First-principles data

| compound | case | functional | remark | Eth (thermochemical, 0 K) [eV] |
|---|---|---|---|---|
| gas-phase dissociative electron attachment e⁻ + V(NMe2)2 → V(NMe2) + NMe2⁻ | - | CCSD(T)//ωB97X-D3(BJ) | not checked against measurements | 2.99 |
| the gas-phase dissociative ionization e⁻ + Ni(OH)(dmamp) → Ni(OH)⁺ + dmamp + 2 e⁻ | dmamp: 1-dimethylamino-2-methyl-2-propoxo | ωB97M-V//ωB97X-D3(BJ) | not checked against measurements | 12.80 |
| gas-phase dissociative electron attachment e⁻ + YH(NEtMe)2 → Y(NEtMe)2 + H⁻ | - | ωB97M-V//ωB97X-D3(BJ) | not checked against measurements | 2.41 |
| gas-phase dissociative ionization e⁻ + Zr(NCO)(NMe2)3 → Zr(NCO)(NMe2)2 + NMe2⁺ (rearranged) + 2 e⁻ | - | B2GP-PLYP-D3(BJ)//ωB97X-D3(BJ) | not checked against measurements | 9.70 |
| the gas-phase dissociative ionization e⁻ + SiMe2(SMe) → SiMe2 + SMe⁺ (rearranged) + 2 e⁻ | - | r2SCAN-D4//ωB97X-D3(BJ) | not checked against measurements | 10.92 |
| gas-phase dissociative ionization e⁻ + YEt2(OH) → YEt(OH) + C2H5⁺ + 2 e⁻ | - | CCSD(T)//ωB97X-D3(BJ) | not checked against measurements | 10.82 |
| the gas-phase ion-pair formation e⁻ + MoCl3(NMe2) → MoCl3⁻ + NMe2⁺ (rearranged) + e⁻ | - | B2GP-PLYP-D3(BJ)//ωB97X-D3(BJ) | not checked against measurements | 6.42 |
| the gas-phase dissociative ionization e⁻ + AlCl2(iPr-amd) → AlCl2⁺ + iPr-amd + 2 e⁻ | iPr-amd: N,N'-diisopropylacetamidinato | PBE0-D3(BJ)//ωB97X-D3(BJ) | not checked against measurements | 13.24 |
| gas-phase dissociative electron attachment e⁻ + TeMe(OtBu) → TeMe⁻ + OtBu | - | CCSD(T)//ωB97X-D3(BJ) | not checked against measurements | 0.63 |
| gas-phase dissociative electron attachment e⁻ + P(iPr)3 → P(iPr)2⁻ + iPr | - | ωB97M-V//ωB97X-D3(BJ) | not checked against measurements | 1.87 |
| reaction NbF5(py)(g) + e⁻ → NbF5⁻(g) + C5H5N(g) | py: pyridine | r2SCAN-D4//ωB97X-D3(BJ) | not checked against measurements | -0.25 |
| the gas-phase dissociative electron attachment e⁻ + HfF4(AsH3) → HfF3(AsH3) + F⁻ | - | CCSD(T)//ωB97X-D3(BJ) | not checked against measurements | 3.70 |
| gas-phase dissociative ionization e⁻ + IrCp(vtms)(CO) → Ir(vtms)(CO) + Cp⁺ + 2 e⁻ | vtms: vinyltrimethylsilane | ωB97M-V//ωB97X-D3(BJ) | not checked against measurements | 12.34 |
| gas-phase dissociative electron attachment e⁻ + MoCl5(thf) → MoCl4(thf)⁻ + Cl | thf: tetrahydrofuran | r2SCAN-D4//ωB97X-D3(BJ) | not checked against measurements | -0.25 |
| the gas-phase dissociative ionization e⁻ + HfF4(C2H4) → HfF3(C2H4) + F⁺ + 2 e⁻ | - | CCSD(T)//ωB97X-D3(BJ) | not checked against measurements | 23.55 |
| gas-phase ion-pair formation e⁻ + TeMe(OtBu) → TeMe⁻ + OtBu⁺ (rearranged) + e⁻ | - | r2SCAN-D4//ωB97X-D3(BJ) | not checked against measurements | 6.35 |